Simulation summary

Q: What does r2SCAN ΔSCF on r2SCAN+rVV10 geometries give for a surface Ti atom (bonded to 5 N, and to Cl of the adsorbate; level with the adsorbate-free surface's top heavy atom) beside the adsorbed product of the step SiMe3Cl → SiMe3* + Cl* on clean TiN(100) slab (0.86 nm⁻² coverage) (remark: its lab check passed, but had no case like this; the product may have lower forms)?
A: The core-level Ti 2p3/2 binding-energy shift (relative to the substrate's own line) is 0.43 eV, the initial-state part of the Ti 2p3/2 shift (relative to the substrate's own line) is 0.53 eV and the final-state (screening) part of the Ti 2p3/2 shift (relative to the substrate's own line) is -0.10 eV.

Task: estimate the r2SCAN ΔSCF on r2SCAN+rVV10 geometries result for a surface Ti atom (bonded to 8 Si, and to Cl of the adsorbate; level with the adsorbate-free surface's top heavy atom; one of 3 alike) beside reacted SiHCl3 (split into Cl2HSi (on Si and Ti) and Cl (on Ti)) on clean C54-TiSi2(001) (0.64 nm⁻² coverage) (remark: its lab check passed, but had no case like this; the thin slab distorts; the surface is metastable, as it has a lower form; other products may be lower).
Answer: core-level Ti 2p3/2 binding-energy shift (relative to the substrate's own line) 0.58 eV, initial-state part of the Ti 2p3/2 shift (relative to the substrate's own line) 0.95 eV and final-state (screening) part of the Ti 2p3/2 shift (relative to the substrate's own line) -0.37 eV

Q: What does HSE06 ΔSCF on r2SCAN+rVV10 geometries give for a surface Ti atom (bonded to 5 O, and to Cl of the adsorbate; 0.7 Å below the adsorbate-free surface's top heavy atom; one of 2 alike) beside reacted MoOCl4 (split into Cl3MoO (on O and Ti) and Cl (on Ti)) on TiO2(101) (anatase, clean surface) (0.86 nm⁻² coverage) (remark: its lab check passed, but had no case like this; other products may be lower; less sure for a transition metal in a compound)?
A: The core-level Ti 2p3/2 binding-energy shift (relative to the substrate's own line) is -0.22 eV.